DFT results

[optB88-vdW//rev-vdW-DF2] HCOOH adsorbed on CH3-precovered Ru(0001) with 5.9 CH3 per nm², slab area 1.02 × 10⁻¹⁴ cm² per cell (remark: the same calculation in rev-vdW-DF2 missed its lab check on clean surfaces): adsorption energy (negative values indicate binding) = -0.88 eV, change in adsorption energy relative to the clean surface (positive = weaker binding) = -0.01 eV
[PBEsol on HSE06 geometries] zinc-blende GaAs in F-43m, Ir on Ga's site, charge 0, spin 1, about Cs symmetry, nucleus: As with 4 Ga at 2.45 to 2.46 Å, 6.19 Å from the atom with the most spin, mean of 4 alike (remark: the ground state is unsure): arsenic-75 quadrupolar coupling constant C_Q = 8.17 MHz, net unpaired spin inside the atomic Voronoi polyhedron = 0.023 electrons
[GGA-PBEsol] copper in No. 225, solute Co on the (100) surface, substitutional Co on a mid-terrace top-layer Cu site of unreconstructed vicinal (9 -1 1), 11.4 Å wide terraces, one Co every 7.6 Å along the [011] step direction: local magnetic moment on Co = 1.6 Bohr magnetons
[r²SCAN+rVV10] β-Si3N4(0001) with F and NH coverages of 6.0 and 6.0 nm⁻², etch step (*N)2(*NH)SiF + CH3F(g) → (*N)2SiF2 + *NH(CH3) (CH3F breaking the Si-N back bond (to *NH)), simulation box with 1.50 nm² in-plane area (remark: the path runs on past a lower adduct): ZPE correction to ΔE_rxn (product relative to separated reactants) = 0.12 eV
[r²SCAN] CuAu in P4/mmm, cleavage on the (100) plane, L10 structure, cut between atomic planes 2.01 Å apart, with Cu and Au outermost on both sides: unrelaxed E_sep (opening δ = 0.15 Å) = 0.083 J/m^2, unrelaxed E_sep (opening δ = 0.3 Å) = 0.282 J/m^2, unrelaxed E_sep (opening δ = 0.45 Å) = 0.537 J/m^2, unrelaxed E_sep (opening δ = 0.53 Å) = 0.682 J/m^2, unrelaxed E_sep (opening δ = 0.6 Å) = 0.809 J/m^2, unrelaxed E_sep (opening δ = 0.8 Å) = 1.155 J/m^2
[PBEsol with a finer k-mesh on r²SCAN+rVV10 geometries] (001)-oriented polar orthorhombic Hf0.5Zr0.5O2 (space group Pca2_1) between short-circuited titanium-terminated TiN(111) electrodes, 8 cation planes thick, ordered alloy, rock-salt TiN strained to fit the film, abrupt single-domain model, polarization counted from cubic fluorite, with W in place of all the outermost cations and 1 O added for each outermost cation at its top interface, at the top electrode (remark: the same calculation in r2SCAN+rVV10 missed its lab check; sensitive to spin; includes any change in the interface's bonding): electron barrier with polarization pointing away from the electrode minus that with it pointing toward the electrode = -0.09 eV
[RPBE] O2 adsorbed on the clean TiC(100) surface, coverage 0.82 per nm², reacted: split into 2 × O (on C and Ti), 1 O-O bond opened (remark: the same calculation in r2SCAN+rVV10 missed its lab check; other products may be lower): reaction energy for chemisorption from the gas, with reaction at the surface (negative = exothermic) = -4.31 eV
[r²SCAN] tantalum disilicide in No. 180, N interstitial (N(i)), P_N2 = 1 bar, solid solution only, compounds not considered (remark: not checked against measurements): log₁₀ solubility of N (N/host atomic ratio) at 100 °C = -28.9, log₁₀ solubility of N (N/host atomic ratio) at 400 °C = -18.1, log₁₀ solubility of N (N/host atomic ratio) at 800 °C = -13.1
[RPBE on rescaled rev-vdW-DF2 geometries] outward diffusion of O at the stepped Rh(211) surface, the most weakly bound atom of an adsorbed layer of 9.9 O atoms/nm² (7 per cell), with the others left on the surface, from its most stable site 2.15 to 4.3 Å deep to that up to 2.15 Å deep (remark: not checked against measurements; a whole plane shifted sideways, so it may depend on the slab's size; a lower route may have been missed; not the effective barrier, as the route passes a lower minimum that would trap the atom): energy of the saddle point relative to the starting site, without zero-point energy = 1.57 eV
[LAK on r²SCAN geometries] Ga2O3 in the amorphous phase, Ga atom (bonded to 4 O; to 5 O without the defect; 3.56 Å from the defect) at interstitial H (charge -1; as a hydroxyl; nearest metals Ga at 2.4 Å, Ga at 2.4 Å, Ga at 2.9 Å, Ga at 3.3 Å and Ga at 3.4 Å) (remark: such values missed their lab check; a learned potential made the glass; metals trap two of the electrons; includes a lasting rearrangement of the glass): ⁷¹Ga NMR quadrupolar coupling parameter C_Q = 7.0 MHz
[r²SCAN] Nb2N in P-31m, F trapped at a vacancy of Nb (remark: not checked against measurements): base-10 logarithm of the number of vacancies per host atom needed to bind half of the fluorine atoms at 100 °C = -32.4, base-10 logarithm of the number of vacancies per host atom needed to bind half of the fluorine atoms at 400 °C = -18.2, base-10 logarithm of the number of vacancies per host atom needed to bind half of the fluorine atoms at 800 °C = -11.6
[LC-ωPBE-D3(BJ)/SMD//B3LYP-D4] cleavage of the Si–O bond by aqueous HF2⁻ in the Si(OH)2F-OSi(OH)3 cluster model of SiO2, 1 M etchant, 2 more waters treated explicitly, associative channel (remark: this method missed its lab check; the change with temperature is unreliable): log10 of the pseudo-first-order Eyring rate constant per bond in s⁻¹ at 80 °C and 1 mol/L etchant = 6.2
[rev-vdW-DF2] AlN(10-10) (bare), band of the C-H stretch of CH3 bonded to N (the 6th highest in wavenumber of 6 such; one mode per cell) at the reacting site after the step Hf(NMe2)4 → Hf(NMe2)3* + NMe2*, computational cell 0.9 nm² in area (remark: the product may have lower forms): average length of the bonds undergoing the stretching vibration = 1.148 Å
[rev-vdW-DF2] outward hopping of atomic F at the Mo(100) facet, F_sub → F_ads at 1.3 atoms nm⁻², minimum-energy sites, subsurface site taken within the first 2.15 Å (remark: not checked against measurements): zero-point-exclusive overall barrier height = 0.30 eV, change in the energy barrier on including zero-point energy = 0.02 eV, attempt frequency ν_0 (T = 300 °C) = 1.5e+12 s⁻¹
[RPBE on r²SCAN geometries] molybdenum disilicide in No. 139, Ir incorporated on the Si sublattice (Ir(Si)), chemical potentials bounded by the elemental phases or spontaneous vacancy formation, competing compounds not considered (remark: not checked against measurements; may not be converged with the cell's size): solution energy of Ir under Mo-rich conditions, relative to bulk Ir = 2.15 eV, solution energy of Ir under Si-rich conditions, relative to bulk Ir = 2.84 eV
[r²SCAN on r²SCAN+rVV10 geometries] hydroxylated wurtzite ZnO(0001), with 5.6 bridging OH per nm², adsorbed product of the step O-InEt2* + H2O → O-InEt(OH)* + C2H6 (earlier: InEt3 binds at O-H and loses Et as C2H6), coverage 0.92 per nm² (remark: the slab has an unscreened polarization field; the product may have lower forms): ΔE_vac relative to the adsorbate-free surface = 0.71 eV